| compound | symmetry | case | theory | remark | result |
|---|---|---|---|---|---|
| Si | - | vanadium in an interstitial position complexed with Au at a substitutional site, charge +2, spin 1, about C2v symmetry, nucleus: Si with 4 Si at 2.35 to 2.41 Å and 1 V at 2.75 Å, 2.75 Å from the atom with the most spin | DD-PBE0 on HSE06 geometries | the isotropic part lacks core polarization | Si-29 contact hyperfine constant 0.03 MHz; axial spin-dipolar term b of the ²⁹Si A-tensor (A∥ = a_iso + 2b) -5.01 MHz |
| Al3Hf | I4/mmm, #139 | freestanding 0.47-nm-thick (112)-oriented thin film, D022 structure, 2 atomic layers, 300 K, current along [11-1] | RPBE on rescaled r2SCAN geometries | not checked against measurements | ballistic electrical conductance per unit transverse length 2.13 G₀/nm; ballistic conductance per unit cross-sectional area 0.347 ×10¹⁵ S/m²; bulk-normalized ballistic conductance per area 0.732; relative conductivity σ/σ_bulk (constant-τ approximation, same τ for both) 0.655 |
| monoclinic HfO2 | P21/c | Mg on Hf's site next to a vacancy of O, on the O site with 3 Hf neighbours at a mean 2.08 Å, net spin 1 μB at charge -1 and 0 μB at charge -2, in a metastable form at charge -2 | DD-r2SCAN | - | ΔQ (-1/-2) 2.84 amu^½ Å; maximum displacement of any atom between the q = -1 and q = -2 geometries 0.15 angstrom |
| antipolar orthorhombic Pbca Hf0.75Zr0.25O2 with a magnesium cation fraction of 6.25% and a compensating oxygen-vacancy concentration of 3.12% of O sites | - | stress-free, one quasi-random Hf23Zr7Mg2O62 cell | r2SCAN+rVV10 | - | effective coordination of O atoms 3.4; mean bond length around O 2.129 angstrom |
| monoclinic ZrO2 | P21/c | Ga on Zr's site next to a vacancy of O, charge +2, spin 1/2, on the O site with 3 Zr at a mean 2.09 Å, about C1 symmetry, nucleus: Ga with 5 O at 1.92 to 2.03 Å, part of the defect, 1.97 Å from the atom with the most spin | HSE06 | the sign means little, as η is near 1 | ⁶⁹Ga nuclear quadrupole coupling eQV_zz/h -16.4 MHz; η_Q 0.97 |
| polar o-Hf0.5Zr0.5O2 with 12.5% of the cations replaced by Sc and 3.12% of the O sites left vacant as compensation | - | (001) film at -2% biaxial strain, one quasi-random Hf14Zr14Sc4O62 cell, uniform polarization reversal with the polar and spacer layers swapping roles | r2SCAN+rVV10 | this method missed its lab check; the polar phase is strongly distorted; real films switch at far lower fields | forward intrinsic coercive field (maximum-slope estimate from the switching path) 10.2 MV/cm; intrinsic coercive field from max. dE/dP along the path, backward switching 3.9 MV/cm |
| reaction Hf(MeCp)2N* → Hf(MeCp)2* + N* on Hf/N-terminated HfN(100) | - | - | harmonic transition-state theory on RPBE//rev-vdW-DF2 | an adsorbate's ring lies on the surface, and has nearly left its metal; the barrier may be far too high, as the path may not begin at the reactant's lowest pose | log10 k_f(200 °C) in s⁻¹ -15.3; log10 k_f(300 °C) in s⁻¹ -10.5; log10 k_f(400 °C) in s⁻¹ -7.2 |
| zinc-blende Ge0.5Si0.5 | - | Au atom occupying a Ge lattice site (Au_Ge) | DD-RSH-CAM | unreliable, as a larger cell changes the relaxation energy greatly | relaxation energy E_rel (electron capture, initial charge 0) 0.18 eV |
| clean InSb(110) | - | reaction Zn(CH3)2(g) → ZnCH3* + CH3* (dissociative adsorption; ZnCH3 goes to the Sb atom and CH3 to the In atom) at two bonded surface atoms (bare In and bare Sb), 1.80 nm² cell | transition-state theory on RPBE//r2SCAN+rVV10 | r2SCAN+rVV10 missed its lab check on barriers; a lower path may exist | base-10 logarithm of the per-site rate (s⁻¹, per free site) of barrier crossing from the gas at 1 Torr and 300 °C -4.7; base-10 logarithm of the per-site rate (s⁻¹, per free site) of barrier crossing from the gas at 1 Torr and 400 °C -3.7; base-10 logarithm of the per-site rate (s⁻¹, per free site) of barrier crossing from the gas at 1 Torr and 500 °C -2.9 |
| Cu | Fm-3m, #225 | freestanding 1.24-nm-thick (111)-oriented thin film, 6 atomic layers, with 9 Cl atoms/nm² adsorbed in an ordered layer on the top face, 300 K, current along [1-21] | RPBE on rescaled r2SCAN geometries | not checked against measurements; the adsorbed atoms are so close that they probably repel and overlap | width-normalised ballistic conductance for a chemical potential shift of -0.2 eV 16.9 G₀/nm; width-normalised ballistic conductance for a chemical potential shift of -0.1 eV 17.2 G₀/nm; width-normalised ballistic conductance for a chemical potential shift of +0.1 eV 16.2 G₀/nm; width-normalised ballistic conductance for a chemical potential shift of +0.2 eV 16.9 G₀/nm |
| NH2/NH-terminated a-Si3N4 (4.3 NH2 nm⁻², 4.3 NH nm⁻²) | - | etch step (*N)SiF3 + HCl(g) → *NH + SiClF3(g) (HCl breaking the last Si-N back bond; once the site has reacted with 2 HF), at the Si that starts bonded to F at 1.57, F at 1.58, F at 1.59 and N at 1.68 Å, whose 1.68 Å bond breaks, 1.16 nm² cell | r2SCAN+rVV10 | this method missed its lab check on barriers; a higher saddle may lie on the way; its edge-sharing tetrahedra may be unusually reactive; one patch of a glass that a learned potential made; one site of one small amorphous model; the reference surface relaxed to a lower form; the surface is metastable, as it has a lower form | transition-state energy relative to the separated reactants 2.13 eV; backward barrier from the surface-bound products 2.19 eV |
| the reaction 5 TiCpCl3(g) + 21 SiH3Cl(g) → Ti5Si3(s) + 5 CpH(g) + 18 SiH2Cl2(g) + 11 H2(g) | - | - | RPBE//rev-vdW-DF2 | this method missed its lab check, putting depositions too far uphill | ZPE-uncorrected reaction energy (electronic energies only) 4.68 eV; Gibbs reaction energy at 200 °C, all gases at 1 bar each 0.28 eV; Gibbs reaction energy at 300 °C, all gases at 1 bar each -0.60 eV; Gibbs reaction energy at 400 °C, all gases at 1 bar each -1.47 eV |
| amorphous ternary oxide containing gallium and zinc in a mole ratio of 1 to 2 | - | O atom (neighbours Ga at 1.89 Å (which has 4 O), Ga at 1.92 Å (4 O), Zn at 2.04 Å (4 O), Zn at 2.06 Å (4 O)), defect-free, quenched sample 3, 1 eV broadening, energy scale calibrated to ZnO's measured peak | LAK with a full core hole on r2SCAN geometries | not checked against measurements; a learned potential made the glass | O K-edge peak absorption cross section (single peak) 1.47 Mb |
| GaN | - | Mn-As pair (Mn_Ga–As_N), in its lowest form at each charge | HSE06 | not checked against measurements | V_rel (q = 0) 17.0 Å^3; dE_f/dε for biaxial strain in the (001) plane, tension positive, q = 0 -440 meV/%; ∂E_form/∂ε for [100] uniaxial loading with free lateral relaxation, tensile strain positive, charge 0 -150 meV/% |
| 2H-MoS2 | P63/mmc, #194 | O-Nb pair (O_S–Nb_Mo), 2H polytype, at the measured lattice, charge -1, atom: Mo with 1 O at 2.07 Å and 5 S at 2.39 to 2.41 Å, 2.1 Å from the defect | r2SCAN | - | net Bader charge on Mo in the ground state 1.37 e; shift in the QTAIM atomic charge of Mo from its value in the defect-free crystal 0.11 e |
| 3-atom Pd cluster on α-SiO2(101) (cristobalite) with a surface F density of 4.9 nm⁻² | - | lowest flat-lying form | r2SCAN+rVV10 | the flat form isn't level | minimum Pd–Pd distance within the cluster 2.44 angstrom; shortest distance to a surface F atom 2.43 angstrom; overall charge state of the cluster from Bader charge analysis 0.09 e; Σm_Hirshfeld over the cluster atoms (spin only) 0.0 μ_B; cluster–support adhesion energy, E_adh (gas-phase cluster fixed in the adsorbed geometry as reference, positive for binding) 0.65 eV |
| (1-102) surface of α-Al2O3 with 4.1 HF per nm² adsorbed on the clean surface | - | 1.22 nm² cell | rev-vdW-DF2//r2SCAN+rVV10 | - | change in the vacuum level from the unmodified surface, with potentials aligned deep in the slab 1.31 eV |
| aqueous Ge(OH)3-OGe(OH)3 + HF2⁻ reaction (Ge–O cleavage, GeO2 cluster model) | - | 6 further explicit waters, etchant at 1 mol/L, associative path | r2SCAN-D4/SMD//B3LYP-D4 | this method missed its lab check; in ωB97M-V/SMD it lies below a neighboring minimum, so is no barrier from that side; the vibrations don't confirm a saddle | ΔG(separated reactants → Ge-O cleavage TS3) at 25 °C 4.5 kJ mol⁻¹ |
| *SiBrCl → *SiBr + *Cl on Mo5Si3(110) (Si-terminated) | - | - | optB88-vdW//rev-vdW-DF2 | not checked against measurements | reaction energy with each species adsorbed separately -0.32 eV |
| TiO2 (amorphous) | - | reaction Ti-O + CH3OH → Ti-OCH3 + H-O of one molecule with one Ti-O bond, at one 1.95 Å bond picked as typical, with the attacked Ti bonded to 6 O, and the leaving O to 3 Ti at angles of 107° and 135° to the bond | rev-vdW-DF2 on r2SCAN+rVV10 geometries | not checked against measurements; a learned potential made the glass; other bonds change too; the search is unsure in glasses with a metal | energy of the pre-reaction complex relative to the gas-phase molecule and the bare glass 2.99 eV |
| the reaction Pt(CH3)2(CO)2* → Pt(CH3)2(CO)* + CO* on Si-terminated PtSi(011) (axes b < a < c) precovered with 5.7 I per nm² | - | 1.58 nm² cell | rev-vdW-DF2 | this method missed its lab check on clean surfaces' barriers; the barrier may be too high, as the path starts above the reactants' lowest state; no saddle was found on the path; it binds differently on the clean surface | shift in the gas-referenced energy maximum of the proposed path relative to the clean surface 1.33 eV |
| a-Ga2O3 | - | O atom (bonded to 3 Ga at 1.91 to 1.94 Å), defect-free, quenched sample 5 | r2SCAN with semicore states | such values missed their lab check; a learned potential made the glass | ¹⁷O quadrupolar coupling constant C_Q 5.77 MHz |
| *CH2NH2 → *CHNH2 + *H on NiAl(100) (Al-terminated) | - | - | harmonic transition-state theory on r2SCAN+rVV10//rev-vdW-DF2 | the same calculation in rev-vdW-DF2 missed its lab check on barriers | log10 k_f(200 °C) in s⁻¹ -2.5; log10 k_f(300 °C) in s⁻¹ 0.4; log10 k_f(400 °C) in s⁻¹ 2.4; base-10 logarithm of the per-site reverse rate constant in s⁻¹ at 300 °C and unit coverages 1.7 |
| CdI2-type HfS2 | - | Mn atom occupying a Hf lattice site (Mn_Hf) | r2SCAN+rVV10 with HSE06 band edges | such peaks were too low in GaN; this method missed its lab check on levels | E_em (radiative h⁺ capture, initial charge -1) 0.55 eV |
| amorphous In-Ga-Zn oxide (In:Ga:Zn = 4:1:1) | - | In atom (bonded to 6 O; 3.59 Å from the defect) at an O vacancy (charge 0; the missing O was bonded to 3 In and 1 Zn; nearest metals In at 1.9 Å, In at 2.2 Å, Zn at 2.5 Å, In at 2.6 Å and Ga at 3.2 Å) | r2SCAN | such values missed their lab check, which had only other elements; a learned potential made the glass | QCC C_Q for In-115 250 MHz; asymmetry parameter η of the electric field gradient tensor 0.83 |
| aqueous complex formation ([Zn(C2H8N2)2(H2O)2]^2+ + C2H8N2 = [Zn(C2H8N2)3]^2+ + 2 H2O) | - | ligand, in any protonation state: ethylenediamine | ωB97M-V/C-PCM//B3LYP-D4 with no outer waters | the same calculation in ωB97M-V/SMD missed its lab check | common logarithm of the equilibrium binding constant at 25 °C 9.6 |
| AlN | - | Ca-B pair (Ca_Al–B_Al), charge 0, Cs symmetry | RPBE at r2SCAN's lattice | - | shortest B–N bond length at the defect 1.445 angstrom |
| initially bare cubic TaN(100), then modified (added O: 1.3 per nm²) | - | recoil ejection of O from the surface, kick along the outward normal to the O atom, which has 1 O-Ta bond to the surface and is outermost, 0.77 nm² cell at 0 K | r2SCAN molecular dynamics | not checked against measurements; from the kinematics of one elastic head-on hit from behind, so not a sputtering threshold | lowest helium-ion bombardment energy capable of producing the threshold recoil 14.1 eV; lowest neon-ion bombardment energy capable of producing the threshold recoil 9.14 eV; lowest argon-ion bombardment energy capable of producing the threshold recoil 11.0 eV; lowest krypton-ion bombardment energy capable of producing the threshold recoil 16.7 eV; lowest xenon-ion bombardment energy capable of producing the threshold recoil 23.3 eV; threshold electron energy for knock-on ejection 62.0 keV |
| gaseous Ni(dmae)2 | - | name: bis(2-dimethylaminoethoxo)nickel | ωB97M-V without VV10//ωB97X-D3(BJ) | - | dipole moment μ 0.38 D |
| aqueous Si-O bond cleavage of Si(OH)2F-OH by HF plus HCl | - | 3 further explicit waters, etchant at 1 mol/L, its parts already together, associative path | PBE0-D3(BJ)/SMD//B3LYP-D4 | this method missed its lab check; in ωB97M-V/SMD it lies below a neighboring minimum, so is no barrier from that side | ΔG of TS2 vs. separated reactants (H transfer, 25 °C) 23.8 kJ mol⁻¹ |
| bimolecular oxidative-addition reaction between Mo(CH2CHCHCH2)2(g) and CH3CH2I(g) producing Mo(CH2CHCHCH2)2(C2H5)I(g) | - | - | PBE0-D3(BJ)//ωB97X-D3(BJ) | the same calculation in ωB97M-V missed its lab check on activation energies; backside and radical paths weren't searched | activation enthalpy ΔH‡ at 298 K for the singlet pathway from isolated reactants 11.1 kJ mol⁻¹ |
| gas-phase ligand-exchange reaction HfH2F2 + SiH4 → HfH3F + SiH3F | - | - | transition-state theory with Eckart tunneling on r2SCAN-D4//ωB97X-D3(BJ) | not checked against measurements | log10(k_∞/cm³ molecule⁻¹ s⁻¹) at 100 °C -27.3; log10(k_∞/cm³ molecule⁻¹ s⁻¹) at 200 °C -24.3; log10(k_∞/cm³ molecule⁻¹ s⁻¹) at 300 °C -22.3; log10(k_∞/cm³ molecule⁻¹ s⁻¹) at 400 °C -21.0 |